Calculated properties

r²SCAN molecular dynamics predicts that the recoil ejection of Al from the surface of pristine aluminum (100) surface (kick 50° from the outward normal at a random open azimuth to the Al atom, which has 8 Al-Al bonds to the surface and is outermost, 1.27 nm² cell at 0 K, one trajectory after a recoil of 7.923 eV) has a kinetic energy of the Al along the normal (at 10.91 fs) of 3.12 eV, a kinetic energy of the Al along the normal (at 21.13 fs) of 3.17 eV, a kinetic energy of the Al along the normal (at 31.61 fs) of 3.17 eV, a kinetic energy of the Al along the normal (at 42.28 fs) of 2.87 eV, a kinetic energy of the Al along the normal (at 54.71 fs) of 2.46 eV and a kinetic energy of the Al along the normal (at 66.2 fs) of 2.01 eV.